Calculated properties

compound  case  theory  remark  out-of-plane electric field in the film (negative when opposite to the polarization) [MV/cm]
short-circuited metal-ferroelectric-metal capacitor of P4mm PbTiO$_3$(001) with SrO-terminated SrRuO$_3$(001) as the metal  13 cation planes thick, ending in TiO2, cubic perovskite SrRuO3 strained to fit the film, abrupt single-domain model, polarity named as it started  LDA on r²SCAN+rVV10 geometries  not checked against measurements; the film lost most of its polarization as it relaxed; sensitive to spin; a band edge may be pinned at the Fermi level  -2.0
short-circuited RuAl(110)/Hf$_{0.5}$Zr$_{0.5}$O$_2$(001)/RuAl(110) capacitor with a ferroelectric Pca2_1 film  8 cation planes thick, ordered alloy, CsCl-type RuAl strained to fit the film, abrupt single-domain model, polarization counted from cubic fluorite  RPBE on r²SCAN+rVV10 geometries  not checked against measurements  -0.6
a shorted capacitor of tetragonal (P4mm) KNbO3 (001) between NiO2-ended LaNiO3(001) electrodes  17 cation planes thick, ending in KO, cubic perovskite LaNiO3 strained to fit the film, abrupt single-domain model  LDA on r²SCAN+rVV10 geometries  not checked against measurements; sensitive to spin; carriers spilled into the film in r2SCAN+rVV10, so barriers and fields reflect a pinned band edge, not the interface  -1.8
a shorted capacitor of polar (Pca21) Hf0.5Zr0.5O2 (001) between W(110) electrodes  8 cation planes thick, ordered alloy, bcc W strained to fit the film, abrupt single-domain model, polarization counted from cubic fluorite, with 1 O added for each outermost cation at its top interface, polarized toward the top interface  RPBE on r²SCAN+rVV10 geometries  not checked against measurements  -0.3
short-circuited metal-ferroelectric-metal capacitor of P4mm PbZr$_{0.5}$Ti$_{0.5}$O$_3$(001) with NiO$_2$-terminated LaNiO$_3$(001) as the metal  17 cation planes thick, ending in PbO, ordered alloy, cubic perovskite LaNiO3 strained to fit the film, abrupt single-domain model  r²SCAN+rVV10  not checked against measurements; the electrode is strained by up to 5.1%; sensitive to spin; carriers spilled into the film in r2SCAN+rVV10, so barriers and fields reflect a pinned band edge, not the interface  -4.3
a shorted capacitor of polar (Pca21) Hf0.5Zr0.5O2 (001) between TaN(001) electrodes  8 cation planes thick, ordered alloy, rock-salt TaN strained to fit the film, abrupt single-domain model, polarization counted from cubic fluorite  RPBE on r²SCAN+rVV10 geometries  not checked against measurements; the electrode is strained by up to 6.9%  -1.5
a shorted capacitor of wurtzite Al0.67Sc0.33N (0001) between Si-ended NiSi2(111) electrodes  8 cation planes thick, ordered alloy with zigzag chains of the rarer cation, fluorite-type NiSi2 strained to fit the film, abrupt single-domain model  RPBE on r²SCAN+rVV10 geometries  not checked against measurements  0.6
MFM capacitor at 0 V (ferroelectric: tetragonal P4mm BaTiO$_3$ (001), both electrodes: Pt (001))  17 cation planes thick, ending in BaO, at -1% biaxial strain, fcc Pt strained to fit the film, abrupt single-domain model  PBEsol on r²SCAN+rVV10 geometries  not checked against measurements  1.3